* CdMgGa4O8 in F-43m: GGA-PBEsol electron effective mass 0.24 m_e
* ZnCd₅S₃Se₃ in P3m1, No. 156: PBE+rVV10L electron effective mass 0.09 m_e
* ordered Ta₀.₅Nb₀.₅VO₅ in Pm, No. 6: GGA-PBE electron effective mass 1.34 m_e
* CuPt-ordered Ga2PAs in R3m: GLLB-SC electron effective mass 0.08 m_e